DFT results

Compound; Space group; System; experimental value; Functional; Result
NbCu₃; Pm-3m; -; -; LDA; "density of states within about 0.2 eV of the Fermi energy 1.784 states/eV per atom; average vF 1.945 10⁵ m/s; spin polarization P close to the Fermi level -6.19 %"
Co₂Ni₃Pd₃; P2/m; uniaxial [010] strain of -2%; -; r²SCAN; "density of states within about 0.2 eV of the Fermi energy 0.955 states/eV per atom; spin polarization P close to the Fermi level -72.89 %; maximum atom-resolved spin moment 2.030 Bohr magnetons"
fcc Cu; -; -; shear modulus 46 GPa (fcc), Young's modulus 124 GPa (fcc), C11 168.4 GPa (single crystal, 300 K, adiabatic), C12 121.4 GPa (cubic, single crystal, 298 K); vdW-DF-cx; "density of states within about 0.2 eV of the Fermi energy 0.288 states/eV per atom; average vF 11.30 10⁵ m/s; VRH shear modulus G 66.27 GPa; E_Hill 176.3 GPa; elastic modulus C11 217.7 GPa; elastic modulus C12 150.9 GPa"
Mo₅Cr; C2/m; uniaxial [010] strain of +1%; -; SCAN; density of states within about 0.2 eV of the Fermi energy 0.569 states/eV per atom
NiRhF6; R-3; -; -; LDA; "density of states within about 0.2 eV of the Fermi energy 0.821 states/eV per atom; spin polarization P close to the Fermi level -49.62 %; maximum atom-resolved spin moment 1.677 Bohr magnetons"
TaTi₃Bi₂P₂; P3m1; -; -; HSE12s; density of states within about 0.2 eV of the Fermi energy 0.336 states/eV per atom
Hf₃InP; Cmcm; uniaxial [010] strain of +1.6%; -; HSE06; density of states within about 0.2 eV of the Fermi energy 0.525 states/eV per atom
IrPt2Si4; C2/m; on the lattice of IrPt2Ge4; -; SOGGA; density of states within about 0.2 eV of the Fermi energy 0.272 states/eV per atom